We ran PBEsol ΔSCF on r2SCAN+rVV10 geometries on a Cl atom (bonded to Si, and to Al of the surface) of intact adsorbed SiHCl3 on clean α-Al2O3(0001) surface (coverage 0.73 per nm²) (remark: its lab check passed, but had no case like this; at best metastable, as a reacted form is lower; a bond of the surface opens) and found that its core-level Cl 2p3/2 binding energy (from the vacuum level of the adsorbate-free surface, calibrated to one measured line) is 204.94 eV. When a Cl atom (in Cl2HHf; bonded to Hf; one of 2 alike) of the adsorbed product of the step O-HfCl3* + H2 → O-HfHCl2* + HCl (earlier: HfCl4 binds at O-H and loses Cl as HCl) on α-cristobalite SiO2 (101) with silanol number αOH = 4.9 nm⁻² (single silanols) (coverage 0.61 per nm²) is calculated with r2SCAN ΔSCF on r2SCAN+rVV10 geometries (remark: its lab check passed, but had no case like this; the product may have lower forms), the core-level Cl 2p3/2 binding energy (from the vacuum level of the adsorbate-free surface, calibrated to one measured line) is 204.61 eV. When a Cl atom (bonded to 3 Ru of the surface) of adsorbed atomic Cl on Ru(0001), with a quarter layer of O in hcp hollows (2×2) (coverage 0.99 per nm²) is calculated with RPBE ΔSCF on r2SCAN+rVV10 geometries, the core-level Cl 2p3/2 binding energy (from the Fermi level, calibrated to one measured line) is 198.77 eV. When a Cl atom (bonded to 3 Ir of the surface; one of 2 alike) of reacted SOCl2 (split into OS (on Ir) and 2 × Cl (on Ir)) on bare (111)-oriented iridium surface (coverage 0.98 per nm²) is calculated with PBEsol ΔSCF on r2SCAN+rVV10 geometries (remark: other products may be lower), the core-level Cl 2p3/2 binding energy (from the Fermi level, calibrated to one measured line) is 198.83 eV. We ran r2SCAN ΔSCF on r2SCAN+rVV10 geometries on a Cl atom (in ClMoO2; bonded to Mo) of the adsorbed product of the step Si-H* + MoO2Cl2 → Si-MoO2Cl* + HCl on hydrogen-passivated Si(110) surface with one H per outermost Si atom (coverage 0.80 per nm²) (remark: its lab check passed, but had no case like this; the product may have lower forms; less sure, as electrons probably drifted into a level that the hole pulls down) and found that its core-level Cl 2p3/2 binding energy (from the vacuum level of the adsorbate-free surface, calibrated to one measured line) is 203.97 eV. When a Cl atom (in Cl3MoO; bonded to Mo, and to Hf of the surface; Cl-Mo 2.56 Å, Cl-surface Hf 2.62 Å) of the adsorbed product of the step O-H* + MoOCl4 → O-MoOCl3* + HCl on hydroxylated monoclinic HfO2 (-111) facet with 2.3 terminal OH and 2.3 μ-OH groups per nm² (coverage 0.76 per nm²) is calculated with HSE06 ΔSCF on r2SCAN+rVV10 geometries (remark: its lab check passed, but had no case like this; the product may have lower forms), the core-level Cl 2p3/2 binding energy (from the vacuum level of the adsorbate-free surface, calibrated to one measured line) is 203.57 eV.